compound & case & theory & remark & result \\
\hline
the gas-phase reaction HiPr-amd → CH3CH(CH3)NHC(CH3)NH + CH3CHCH2 & HiPr-amd: N,N'-diisopropylacetamidine & transition-state theory on ωB97M-V//PBE0-D3(BJ) with Lindemann falloff & this method missed its lab check on main-group rates & log10 of the pressure-dependent rate constant in s⁻¹ at 300 °C and 100 Pa of N₂ -12.0 \\
inward migration of H at the CoSi₂(111) surface with Si termination & 2.0 H atoms/nm², from its most stable site up to 2.58 Å deep to that 2.58 to 5.16 Å deep, no tunneling & RPBE + harmonic transition-state theory on rescaled rev-vdW-DF2 geometries and vibrations & not checked against measurements; the thin clean slab is slightly more stable with its upper planes slid & decadic logarithm of the 200 °C rate coefficient in s⁻¹ 10.7; decadic logarithm of the 300 °C rate coefficient in s⁻¹ 11.2; decadic logarithm of the 400 °C rate coefficient in s⁻¹ 11.5 \\
amorphous HfSiO4 & reaction Hf-O + NH3 → Hf-NH2 + H-O of one molecule with one Hf-O bond, at one 2.11 Å bond picked as typical, with the attacked Hf bonded to 6 O, and the leaving O to 1 Si and 2 Hf at angles of 92° and 135° to the bond & transition-state theory on r²SCAN+rVV10 & not checked against measurements; a learned potential made the glass; other bonds change too; the search is unsure in glasses with a metal; the attacked bond doesn't fully break; no tunnelling or back reaction & log10 of the reaction rate constant k in s⁻¹ at 400 °C, starting from the molecular precursor state beside the bond -0.7; log10(r/s⁻¹) for the per-bond rate r at 400 °C and an equilibrium gas pressure of 1 bar -7.1; log10 of the reaction rate constant k in s⁻¹ at 900 °C, starting from the molecular precursor state beside the bond 5.3; log10(r/s⁻¹) for the per-bond rate r at 900 °C and an equilibrium gas pressure of 1 bar -1.9 \\
inward migration of C at the PtSi(011) surface with Si termination & axes b < a < c, 1.3 C atoms/nm², from its most stable site on the surface to that up to 2.37 Å deep & rev-vdW-DF2 + harmonic transition-state theory & not checked against measurements; the saddle leads to a state with a displaced host atom & decadic logarithm of the 200 °C rate coefficient in s⁻¹ -0.8; decadic logarithm of the 300 °C rate coefficient in s⁻¹ 1.5; decadic logarithm of the 400 °C rate coefficient in s⁻¹ 3.2 \\
S out-diffusion at the Al-terminated θ-CuAl₂(001) surface & 1.4 S atoms/nm², from its most stable site 2.15 to 5 Å deep to that on the surface & BEEF-vdW + harmonic transition-state theory on rescaled rev-vdW-DF2 geometries and vibrations & not checked against measurements; rough, as the saddle is mainly a motion of other atoms & decadic logarithm of the 200 °C rate coefficient in s⁻¹ 7.5; decadic logarithm of the 300 °C rate coefficient in s⁻¹ 8.5; decadic logarithm of the 400 °C rate coefficient in s⁻¹ 9.1 \\
SiN:H (amorphous, H content 20 at.%, model Si₄₄N₆₂H₂₆) & reaction Si-N + CH3OH → Si-OCH3 + H-N of one molecule with one Si-N bond, at one 1.76 Å bond picked as typical, with the attacked Si bonded to 4 N, and the leaving N to 3 Si at angles of 120° and 122° to the bond & transition-state theory on r²SCAN+rVV10 & not checked against measurements; the glass is a bond-switching model; other bonds change too; may be several orders of magnitude too high; the highest of 2 saddles; rough, as the saddle's unstable mode wasn't resolved; the attacked bond doesn't fully break; a higher saddle may lie on the way; no tunnelling or back reaction & log10 of the reaction rate constant k in s⁻¹ at 25 °C, starting from the molecular precursor state beside the bond -31.9 \\
inward diffusion of N at the Si-terminated TaSi2(10-12) surface & 1.0 N atoms/nm², from its most stable site up to 2.15 Å deep to that 2.15 to 4.3 Å deep & BEEF-vdW + harmonic transition-state theory on rescaled rev-vdW-DF2 geometries and vibrations & not checked against measurements; rough, as the saddle is mainly a motion of other atoms; the saddle leads to a state with a displaced host atom & decadic logarithm of the 200 °C rate coefficient in s⁻¹ -1.4; decadic logarithm of the 300 °C rate coefficient in s⁻¹ 1.1; decadic logarithm of the 400 °C rate coefficient in s⁻¹ 2.9 \\
sp²-hybridized amorphous BN & reaction B-N + HF → B-F + H-N of one molecule with one B-N bond, at one 1.46 Å bond picked as typical, with the attacked B bonded to 3 N, and the leaving N to 3 B at angles of 121° and 129° to the bond & transition-state theory on r²SCAN+rVV10 & not checked against measurements; the glass is a bond-switching model; may be several orders of magnitude too high; no tunnelling or back reaction & log10 of the reaction rate constant k in s⁻¹ at 25 °C, starting from the molecular precursor state beside the bond -6.5; log10(r/s⁻¹) for the per-bond rate r at 25 °C and an equilibrium gas pressure of 1 bar -6.5 \\
organosilicate glass (SiCOH) with CH2 as a quarter of its bridges (modelled as Si32C16O48H32) & reaction Si-O + HBr → Si-Br + H-O of one molecule with one Si-O bond, at one 1.62 Å bond picked for a low product, with the attacked Si bonded to 4 O, and the leaving O to 2 Si at an angle of 131° to the bond & transition-state theory on r²SCAN+rVV10 & not checked against measurements; the glass is a bond-switching model; may be several orders of magnitude too high; the highest of 2 saddles; rough, as the saddle's unstable mode wasn't resolved; no tunnelling or back reaction & log10 of the reaction rate constant k in s⁻¹ at 25 °C, starting from the molecular precursor state beside the bond -22.2; log10(r/s⁻¹) for the per-bond rate r at 25 °C and an equilibrium gas pressure of 1 bar -22.6 \\
diffusion of N toward the bulk at the Al/Ir-terminated IrAl(110) surface & 2.0 N atoms/nm², from its most stable site on the surface to that up to 2.15 Å deep & BEEF-vdW + harmonic transition-state theory on rescaled rev-vdW-DF2 geometries and vibrations & not checked against measurements & decadic logarithm of the 200 °C rate coefficient in s⁻¹ -11.1; decadic logarithm of the 300 °C rate coefficient in s⁻¹ -6.9; decadic logarithm of the 400 °C rate coefficient in s⁻¹ -4.0 \\
outward B diffusion at NiSi(111) (Ni/Si termination) & axes b < a < c, 1.3 B atoms/nm², from its most stable site up to 2.15 Å deep to that on the surface & RPBE + harmonic transition-state theory on rescaled rev-vdW-DF2 geometries and vibrations & not checked against measurements; almost no barrier, so only a formal rate & decadic logarithm of the 200 °C rate coefficient in s⁻¹ 12.7; decadic logarithm of the 300 °C rate coefficient in s⁻¹ 12.7; decadic logarithm of the 400 °C rate coefficient in s⁻¹ 12.7 \\
amorphous Si4O5N2 & reaction Si-O + NH3 → Si-NH2 + H-O of one molecule with one Si-O bond, at one 1.67 Å bond picked for a low transition state and for a low product, with the attacked Si bonded to 3 O and 1 N, and the leaving O to 2 Si at an angle of 91° to the bond & transition-state theory on r²SCAN+rVV10 & not checked against measurements; a learned potential made the glass; other bonds change too; may be several orders of magnitude too high; the highest of 2 saddles; the molecule is no longer intact at the start; no tunnelling or back reaction & log10 of the reaction rate constant k in s⁻¹ at 25 °C, starting from the molecular precursor state beside the bond -0.7 \\